Simulation summary

According to GGA-PBEsol, Fe2MnNi9 in #123 (+1% (001) biaxial strain, out-of-plane dimension fixed) has a density of electronic states g(E) within roughly 0.4 eV on either side of the Fermi level of 0.855 states/eV per atom, a spin polarisation of the electronic states near the Fermi level of -36.02 %, a largest on-site spin moment of 3.259 μB, an E(ε) − E(0) of 3.080 meV per atom and a mean in-plane normal stress in the tension-positive convention of 4.487 GPa. At the GGA-PBEsol level, F3HgNi in #221 (↑↓↑↓ spin stacking of (001) planes) (remark: doubtful) shows a density of electronic states g(E) within roughly 0.4 eV on either side of the Fermi level of 0.514 states/eV per atom. At the r²SCAN level, Hf2NbO8Ti in #35 (remark: doubtful) shows a density of electronic states g(E) within roughly 0.4 eV on either side of the Fermi level of 0.257 states/eV per atom and a spin polarisation of the electronic states near the Fermi level of 84.21 %. At the SCAN level, NiSi8Ti3 in #221 shows a density of electronic states g(E) within roughly 0.4 eV on either side of the Fermi level of 0.589 states/eV per atom. According to GGA-PBEsol, klockmannite CuSe (+2.4% axial strain in the [0001] direction) has a density of electronic states g(E) within roughly 0.4 eV on either side of the Fermi level of 0.323 states/eV per atom, an E(ε) − E(0) of 4.279 meV per atom and a uniaxial stress σ (positive in tension) of 2.941 GPa. At the LDA (VWN) level, Mn2OS in #166 (ISPIN = 1) shows a density of electronic states g(E) within roughly 0.4 eV on either side of the Fermi level of 1.175 states/eV per atom. According to DFT-LDA, CeC3O6H3 in #160 has a density of electronic states g(E) within roughly 0.4 eV on either side of the Fermi level of 0.777 states/eV per atom, a spin polarisation of the electronic states near the Fermi level of 83.94 % and a largest on-site spin moment of 0.916 μB. According to PBE+D3(BJ), AlB2P3 in #187 has a density of electronic states g(E) within roughly 0.4 eV on either side of the Fermi level of 0.240 states/eV per atom. According to GGA-PBEsol, AsGa3In2N6 in #156 has a density of electronic states g(E) within roughly 0.4 eV on either side of the Fermi level of 0.075 states/eV per atom. At the PW91 level, Bi2La in #64 (remark: doubtful) shows a density of electronic states g(E) within roughly 0.4 eV on either side of the Fermi level of 0.471 states/eV per atom. According to vdW-DF-C09, SbTe4V in #31 ((001) biaxial strain, ε = -3%) has a density of electronic states g(E) within roughly 0.4 eV on either side of the Fermi level of 0.672 states/eV per atom. At the GGA-PBEsol level, Co4NiSi10 in #87 ((001) biaxial strain, ε = -1.5%) shows a density of electronic states g(E) within roughly 0.4 eV on either side of the Fermi level of 0.276 states/eV per atom, an E(ε) − E(0) of 3.856 meV per atom and a mean in-plane normal stress in the tension-positive convention of -3.384 GPa. At the r²SCAN level, MnFe2Pt4Ni5 in Pmm2 shows a density of electronic states g(E) within roughly 0.4 eV on either side of the Fermi level of 0.521 states/eV per atom, a spin polarisation of the electronic states near the Fermi level of -39.69 % and a largest on-site spin moment of 3.655 μB. At the GGA-PBE level, FeNiO2 in #12 (remark: doubtful) shows a density of electronic states g(E) within roughly 0.4 eV on either side of the Fermi level of 0.708 states/eV per atom. According to GGA-PBE, BrNV in #164 has a density of electronic states g(E) within roughly 0.4 eV on either side of the Fermi level of 0.675 states/eV per atom, a spin polarisation of the electronic states near the Fermi level of 31.46 % and a largest on-site spin moment of 0.860 μB. At the AM05 level, ZrCo6Ge3Si3 in P-6m2 (+1.6% uniaxial strain along [1-100], other dimensions held) shows a density of electronic states g(E) within roughly 0.4 eV on either side of the Fermi level of 0.715 states/eV per atom.